According to HISS, a sheet of GaSF (space group Pnnm) (2 layers) has a computed band gap of 5.5 eV.
According to r2SCAN+D3(BJ)-ATM, Y substituting for Sc (5-fold site) in Sc3AlO6 (space group C2/m) (1 in 12) (remark: doubtful: it includes the strain energy of another functional's geometry) has a substitutional energy of -0.5 eV.
According to MS-B86bl, Hf₄S₂Se₁₀TiZr (space group No. 1) (remark: doubtful: it includes the strain energy of another functional's geometry) has a mixing energy relative to Hf₂TiSSe₅ and Hf₂ZrSSe₅ in the Cm structure of 2.097 meV/atom.
According to r2SCAN+D3(BJ), As₁₄InTe₂₀ (space group No. 146) has a computed largest energy gap near the Fermi level of 0.234 eV and a computed highest occupied to lowest unoccupied eigenvalue gap of 0.000 eV.
At the hybrid DFT (HSE06) level, a neutral vacant N site (VN) (next to 2 Mg, 3 Sc and 1 Ta) in MgN₄Sc₂Ta (space group No. 10) (supercell of 32 atoms) shows an average DOS within approximately ±0.4 eV of the Fermi level of 0.161 states/eV per atom.
At the PBEsol+D3 level, S-site Sb (SbS) (next to 3 Cd and 1 Hg) in Cd₅HgS₂Se₄ (space group No. 143) (16.7% Sb doping) (remark: doubtful: the moment doesn't fit the electron count, so bands are partly filled on this k-mesh) shows a total magnetic moment per cell of 0.520 μ_B and a largest on-site spin moment of 0.198 μ_B.
At the hybrid DFT (HSE06) level, P substituting for Si (site 2 of 9) in GeSi9C2 (space group Pmm2) (1 in 36) shows a substitutional energy of -0.2 eV.
At the hybrid DFT (HSE06) level, In-site Pb (PbIn) in ordered Ag₃In₀.₅Al₀.₅ (space group No. 148) (1 in every 4 substituted) shows an average DOS within approximately ±0.4 eV of the Fermi level of 0.221 states/eV per atom.
According to DFT (LDA), a neutral vacant Br site (VBr) in BrLa₅Sn₃ (space group No. 193) (supercell of 36 atoms) has an average DOS within approximately ±0.4 eV of the Fermi level of 0.883 states/eV per atom.
At the hybrid DFT (HSE06) level, B₂Li₂S₅ (space group No. 63) shows a computed largest energy gap near the Fermi level of 3.355 eV and a computed highest occupied to lowest unoccupied eigenvalue gap of 3.355 eV.
According to optB86b-vdW, the (10-10) surface of Sr2CaO3 (space group P-3m1) (12.3 Å film) has an ionization potential (IP) of 3.3 eV.
At the DFT-PBEsol level, AgS₃ScSn (space group No. 63) shows an incompressibility of 45 GPa.
According to DFT (r2SCAN), In-site Cd (CdIn) in ordered Sc₀.₆In₀.₂Ga₀.₂N (space group No. 160) (1 in every 4 substituted) has a substitutional energy of 1.8 eV.
According to MS2, Cu-site Bi (BiCu) in CuO₂Zn (space group No. 156) (25% Bi doping) has an average DOS within approximately ±0.4 eV of the Fermi level of 0.467 states/eV per atom.
At the hybrid DFT (HSE06) level, a neutral vacant Zn site (VZn) in Cu₂Mg₃P₄Zn₂ (space group No. 164) (supercell of 33 atoms) shows an average DOS within approximately ±0.4 eV of the Fermi level of 0.159 states/eV per atom.
At the BEEF-vdW level, CrMnRu2 (space group C2/m) shows an average DOS within approximately ±0.4 eV of the Fermi level of 1.122 states/eV per atom, a spin polarization near the Fermi level of 66.78 % and a largest on-site spin moment of 3.019 μ_B.
At the optB88-vdW level, an AlCuGa(100) slab (space group No. 129) (16.3 Å thin film) shows a vacuum work function of 4.8 eV.
At the r2SCAN+rVV10 level, a two-dimensional (2D) nanosheet of SbScSe₂Te (space group No. 8) (layer count 1) (remark: doubtful) shows an electron affinity χ of 4.5 eV.
According to PBEsol+DMFT, Mn-site Ir (IrMn) in L21 Co₂GeMn (25% Ir doping) has a largest long-lived d-shell local moment in the paramagnetic state of 3.429 μ_B and a largest instantaneous d-electron local moment of 3.605 μ_B.
According to DFT (r2SCAN), neutral antisite Ti on the Ru sublattice (TiRu) in Pd₄RuTi₃ (space group No. 123) (supercell of 32 atoms) has an average DOS within approximately ±0.4 eV of the Fermi level of 0.650 states/eV per atom.
According to r2SCAN+D3(BJ), BiBr₃ (space group No. 148) has a formation energy of -1.0 eV per atom. Measurements on BiBr3 (P21/c) find a formation enthalpy of -276 kJ/mol (298 K).
At the r2SCAN+SOC level, a neutral Ba vacancy in BaPt2Zn2 (space group I4/mmm) (25-atom cell, from the pure elements) (remark: doubtful: it includes the strain energy of another functional's geometry) shows a formation energy E_f of 4.0 eV.
According to hybrid DFT (HSE06), an AgCoHf₄(110) slab (space group No. 123) (6.7 Å thin film) (remark: doubtful: it includes the strain energy of another functional's geometry) has a surface formation energy of 2.1 J/m^2.
According to PBEsol+D3(BJ), CuGaHg₂S₄ (space group No. 121) (remark: doubtful: it includes the strain energy of another functional's geometry) has a formation energy of -0.4 eV per atom.